First-principles data

Within optB88-vdW, Ta6O (No. 12) (biaxially strained by +2.4% in the (001) plane) is found to have a computed band gap Eg of 0.0 eV.

Si3CSn2 (No. 44) (biaxially strained by +0.75% in the (100) plane) was studied in HSE03, where its computed band gap Eg equals 0.0 eV.

Within PBEsol+D3(BJ), SrGeF6 (No. 225) is found to have a computed band gap Eg of 6.2 eV.

ordered Ta0.5Nb0.5As0.25P0.75 (No. 8) was studied in DFT-PBEsol, where its computed band gap Eg equals 0.0 eV.

Within DFT-PBEsol, Rb2HfCl4Br2 (I4/m) is found to have a computed band gap Eg of 3.7 eV.

Within DFT-HSE06, Ni3Cu2Pt (No. 12) is found to have a computed band gap Eg of 0.0 eV.

Within HISS+SOC, BaHBrCl (No. 6) (P = 4 GPa) is found to have a computed band gap Eg of 6.9 eV.

YCuMnGe2 (No. 119) (ε_[110] = +0.75%, uniaxial) was studied in DFT-HSE06, where its computed band gap Eg equals 0.0 eV.

Within r²SCAN+SOC, NaScCdCl6 (P3) is found to have a computed band gap Eg of 3.0 eV.

Within DFT-PBEsol, YGaO3 (No. 167) (constrained to the LaGaO3 lattice) is found to have a computed band gap Eg of 3.4 eV.

Within BLYP, K2TiRuO6 (Fm-3m) is found to have a computed band gap Eg of 0.0 eV.

ZrRu2Si (Fm-3m) was studied in DFT-PBEsol, where its computed band gap Eg equals 0.3 eV.

TiRu2Sn (No. 225) (constrained to the ZrRu2Sn lattice) was studied in DFT-HSE06, where its computed band gap Eg equals 0.7 eV.

SrTiSi2O7 (Cmcm) (+1.5% uniaxial strain along [001], other dimensions held) was studied in DFT-HSE06, where its computed band gap Eg equals 5.8 eV.

Mg3Sc4Rh (No. 123) was studied in DFT-PBEsol, where its computed band gap Eg equals 0.0 eV.

Within HISS, LaPd2In (No. 166) is found to have a computed band gap Eg of 0.0 eV.

wolframite NiWO4 (biaxially strained by -1% in the (001) plane) was studied in DFT-HSE06 (remark: not the ground state), where its computed band gap Eg equals 3.5 eV. As measured, unstrained NiWO4 (wolframite, P2/c) has a band gap of 2.97 eV.

TiRuAl4 (No. 65) was studied in DFT-HSE06, where its computed band gap Eg equals 0.0 eV.

Within HISS, Ag6Ga (No. 12) is found to have a computed band gap Eg of 0.0 eV.

Within DFT-r2SCAN, CuAuSn2Sb2 (No. 115) is found to have a computed band gap Eg of 0.0 eV.

NS2O (No. 2) was studied in DD-r²SCANH, where its computed band gap Eg equals 4.0 eV.

Within r²SCAN+rVV10, Y2MnRe3Al4C2 (Fmmm) (on the lattice of Y2MnFe3Al4C2) is found to have a computed band gap Eg of 0.0 eV.

Within DFT-HSE06, LiAlTe2O8 (No. 12) is found to have a computed band gap Eg of 3.3 eV.

15R-ZnS (R3m) (+0.8% biaxial strain in the (0001) plane) was studied in DFT-r2SCAN, where its computed band gap Eg equals 2.7 eV. In experiments on unstrained ZnS (phase not stated), the band gap is 3.6 eV (300 K).

RuIr5 (Cmmm) was studied in DFT (LDA), where its computed band gap Eg equals 0.0 eV.

PbGe2Si2 (No. 160) was studied in HISS (remark: doubtful), where its computed band gap Eg equals 0.3 eV.

Within DFT-HSE06, BaSr5Si2O10 (Fmm2) is found to have a computed band gap Eg of 5.2 eV.

Ti3PtS3Se5 (No. 156) was studied in DFT-HSE06, where its computed band gap Eg equals 0.0 eV.

Within PBEsol0, ordered In0.2Al0.2Ga0.6P0.2As0.8 (No. 8) is found to have a computed band gap Eg of 2.2 eV.

Ta2NiAl3 (P63/mmc) (at 20 GPa) was studied in LDA (VWN), where its computed band gap Eg equals 0.0 eV.

ScRuNiAl (F-43m) was studied in DFT-r2SCAN, where its computed band gap Eg equals 0.0 eV.

Within DFT-PBEsol, Ca2CdZnTe4 (I-4) is found to have a computed band gap Eg of 2.0 eV.